DFT results

We ran r²SCAN on CuIn₃As₂Se₂ (P4̄m2) (remark: without LO-TO splitting) and found that its ω_max(Γ) is 227 1/cm.
When Li₂ZnGeTe₄ (I4̄2m) is calculated with GGA-PBEsol (remark: without LO-TO splitting), the ω_max(Γ) is 351 1/cm.
We ran GGA-PBEsol on Co₂Zn₂Ge (cobalt zinc germanide) (P3̄m1) (-1.6% axial strain in the [112̄0] direction) (remark: without LO-TO splitting) and found that its ω_max(Γ) is 307 1/cm.
When MgNi₂Si₂ (magnesium nickel silicide) (I4/mmm) is calculated with GGA-PBEsol (remark: without LO-TO splitting), the ω_max(Γ) is 473 1/cm.